Simulation summary

formula; case; functional; remark; result
the reaction HCHO* → CH2* + O* on Ru(0001) precovered with 1.3 dmpd per nm²; 1.59 nm² cell, dmpd: 2,4-dimethylpentadienyl; harmonic transition-state theory on optB88-vdW//rev-vdW-DF2; the same calculation in rev-vdW-DF2 missed its lab check on clean surfaces' barriers; "log10(k_f/s⁻¹) at 200 °C 2.3; log10(k_f/s⁻¹) at 300 °C 4.2; log10(k_f/s⁻¹) at 400 °C 5.6; log10 of the backward rate constant in site⁻¹ s⁻¹ at 300 °C and unit coverages -4.5"
SiH4* → SiH3* + H* on Mo(110) precovered with 6.2 I/nm²; 1.12 nm² cell; harmonic transition-state theory on optB88-vdW//rev-vdW-DF2; "the same calculation in rev-vdW-DF2 missed its lab check on clean surfaces' barriers; the layer rearranges into a higher form than its reference, and a lower one may exist; it may split as it lands; the saddle is mainly another motion than the bond's breaking"; "log10(k_f/s⁻¹) at 200 °C 13.0; log10(k_f/s⁻¹) at 300 °C 13.1; log10(k_f/s⁻¹) at 400 °C 13.1"
reaction Rh(C2H4)2(acac)* + H* → Rh(C2H4)2* + Hacac* on Rh(111) precovered with 10.2 H per nm²; 1.57 nm² cell, Hacac: acetylacetone (enol), acac: acetylacetonate; harmonic transition-state theory on RPBE//rev-vdW-DF2; "only an estimate, as no saddle converged; may be too fast, as any rise to the separated fragments isn't counted"; "log10 of the forward rate constant in site⁻¹ s⁻¹ at 200 °C and unit coverages 6.9; log10 of the forward rate constant in site⁻¹ s⁻¹ at 300 °C and unit coverages 8.4; log10 of the forward rate constant in site⁻¹ s⁻¹ at 400 °C and unit coverages 9.5"
reaction Ir(MeCp)(cod)* → Ir(cod)* + (MeCp)* on Ir(111) precovered with 7.4 O per nm²; 1.61 nm² cell, cod: 1,5-cyclooctadiene; harmonic transition-state theory on rev-vdW-DF2; "this method missed its lab check on clean surfaces' barriers; includes a transfer of charge that depends on the cell, and is probably overstated; DFT didn't follow the whole path; may be too fast, as any rise to the separated fragments isn't counted"; "log10(k_f/s⁻¹) at 200 °C -2.1; log10(k_f/s⁻¹) at 300 °C 0.6; log10(k_f/s⁻¹) at 400 °C 2.4"